Calculated properties

At the HSE06 level, CoB (No. 194) (at the lattice parameters of PtB) shows a lowest optical phonon at the zone centre (negative if imaginary) of -627.4 cm⁻¹.
According to MACE-MPA-0 (machine-learned potential), ordered AlP0.75As0.25 (No. 115) (+1% (001) biaxial strain) has a lowest optical phonon at the zone centre (negative if imaginary) of 105.4 cm⁻¹.
At the HSE06 level, HfRuTiSi2 (No. 119) (at the lattice parameters of HfRuNiSi2) shows a lowest optical phonon at the zone centre (negative if imaginary) of 131.6 cm⁻¹.
According to PBEsol, Si3GeSn2 (No. 119) has a lowest optical phonon at the zone centre (negative if imaginary) of 60.35 cm⁻¹.
According to rVV10, AlSiTe (No. 166) has a lowest optical phonon at the zone centre (negative if imaginary) of 44.36 cm⁻¹, a mean lattice thermal conductivity at 300 K of 17.78 W/(m K), a lattice thermal conductivity across the c axis at 300 K of 25.46 W/(m K) and a mean lattice thermal conductivity at 300 K with a single isotope of each element of 19.80 W/(m K).
At the PET-OMat-S (machine-learned potential) level, VCo3Se4 (No. 215) shows a lowest optical phonon at the zone centre (negative if imaginary) of 58.97 cm⁻¹.
According to PBEsol, ZrZnIn (P63/mmc) has a lowest optical phonon at the zone centre (negative if imaginary) of 57.09 cm⁻¹.
According to r2SCAN, beta-Sn (No. 141) (uniaxial strain ε = +0.5% along [100]) has a lowest optical phonon at the zone centre (negative if imaginary) of 48.23 cm⁻¹.
At the PBEsol level, Cs3FCl2 (No. 164) shows a lowest optical phonon at the zone centre (negative if imaginary) of 39.38 cm⁻¹, a mean electronic relative permittivity of 2.524, a long-wavelength refractive index (mean over directions) of 1.589 and a birefringence (extraordinary less ordinary index) of 0.016.
At the HSE06 level, YAg2Zn2 (No. 139) (+2.4% (110) biaxial strain) shows a lowest optical phonon at the zone centre (negative if imaginary) of 81.09 cm⁻¹.
At the PET-OMAD-S (machine-learned potential) level, MoP2 (C2/m) shows a lowest optical phonon at the zone centre (negative if imaginary) of 178.3 cm⁻¹.
According to HSE06, Ta2MoN3 (R32) has a lowest optical phonon at the zone centre (negative if imaginary) of 182.4 cm⁻¹.
According to PBEsol, MgAl2O4 spinel (No. 227) has a lowest optical phonon at the zone centre (negative if imaginary) of 254.2 cm⁻¹, a mean lattice thermal conductivity at 300 K of 33.33 W/(m K) and a mean lattice thermal conductivity at 300 K with a single isotope of each element of 33.73 W/(m K). In the lab, it shows a thermal conductivity of 14.6 W/(m K) (spinel, 300 K).
At the r2SCAN level, RbAgHfF6 (No. 149) (at the lattice parameters of KAgHfF6) shows a lowest optical phonon at the zone centre (negative if imaginary) of -43.47 cm⁻¹, a mean electronic relative permittivity of 2.108, a long-wavelength refractive index (mean over directions) of 1.452 and a birefringence (extraordinary less ordinary index) of -0.060.
At the r2SCAN level, fluorite-type PtSn2 (+1% (111) biaxial strain) shows a lowest optical phonon at the zone centre (negative if imaginary) of 121.8 cm⁻¹.
At the PBEsol level, Pb3Ga3Ge2SbO14 (No. 150) shows a lowest optical phonon at the zone centre (negative if imaginary) of 29.65 cm⁻¹, a mean electronic relative permittivity of 4.536, a long-wavelength refractive index (mean over directions) of 2.130 and a birefringence (extraordinary less ordinary index) of -0.013.
At the LDA level, Sc3SbBi2 (No. 164) shows a lowest optical phonon at the zone centre (negative if imaginary) of 77.81 cm⁻¹.
According to PBEsol, La2Sc3P4As (No. 44) (+0.8% (010) biaxial strain) has a lowest optical phonon at the zone centre (negative if imaginary) of 58.26 cm⁻¹.
At the r2SCAN+D3(BJ) level, Lu2Hf2O5Se2 (No. 139) shows a lowest optical phonon at the zone centre (negative if imaginary) of 47.00 cm⁻¹, a mean electronic relative permittivity of 5.305, a long-wavelength refractive index (mean over directions) of 2.303 and a birefringence (extraordinary less ordinary index) of -0.104.
At the PBEsol level, Rb2TaMnF6 (No. 225) shows a lowest optical phonon at the zone centre (negative if imaginary) of 42.41 cm⁻¹.
According to r2SCAN, BaSiO3 (No. 166) (uniaxial strain ε = -3% along [1-100]) has a lowest optical phonon at the zone centre (negative if imaginary) of 112.3 cm⁻¹, a mean electronic relative permittivity of 3.676 and a long-wavelength refractive index (mean over directions) of 1.917. Experimentally, unstrained BaSiO3 (P212121) has a refractive index of 1.67.
At the PET-MAD-S 1.6+D3(BJ) (machine-learned potential) level, HfTi3Sn2C6 (P3m1) shows a lowest optical phonon at the zone centre (negative if imaginary) of 52.83 cm⁻¹, a mean lattice thermal conductivity at 300 K of 47.55 W/(m K), a lattice thermal conductivity across the c axis at 300 K of 61.09 W/(m K), a lattice thermal conductivity along the c axis at 300 K of 20.45 W/(m K) and a mean lattice thermal conductivity at 300 K with a single isotope of each element of 55.73 W/(m K).
At the PBEsol level, Ca2HfZrAs4 (No. 10) (at the lattice parameters of Ca2HfZrP4) shows a lowest optical phonon at the zone centre (negative if imaginary) of 89.79 cm⁻¹.
At the HSE06 level, Hf2MoPd (No. 123) shows a lowest optical phonon at the zone centre (negative if imaginary) of 67.43 cm⁻¹.
According to r2SCAN, Pd5Al7 (No. 107) has a lowest optical phonon at the zone centre (negative if imaginary) of 110.1 cm⁻¹.
According to r2SCAN, Mg2Cd2ZnTe5 (No. 160) (strained +3.38% in shear between [0001] and [1-100]) has a lowest optical phonon at the zone centre (negative if imaginary) of 20.78 cm⁻¹.
At the PBEsol level, SrMg3SnN4 (No. 8) (+2.25% (001) biaxial strain) shows a lowest optical phonon at the zone centre (negative if imaginary) of 58.95 cm⁻¹.
According to LDA, 4H-SnS2 (strained +3.6% in shear between [0001] and [1-100]) has a lowest optical phonon at the zone centre (negative if imaginary) of 28.87 cm⁻¹.
At the GAM level, Cs5AgO2Te (No. 123) shows a lowest optical phonon at the zone centre (negative if imaginary) of -59.82 cm⁻¹.
According to HSE06, CdCu (No. 123) has a lowest optical phonon at the zone centre (negative if imaginary) of 153.9 cm⁻¹.
According to r2SCAN, CdIn4P4Se (No. 160) (at the lattice parameters of CdGa4P4Se) has a lowest optical phonon at the zone centre (negative if imaginary) of -27.96 cm⁻¹, a mean electronic relative permittivity of 8.240 and a long-wavelength refractive index (mean over directions) of 2.870.
According to Stillinger-Weber (force field), Hg3ZnSe2Te2 (R3m) has a lowest optical phonon at the zone centre (negative if imaginary) of 29.08 cm⁻¹.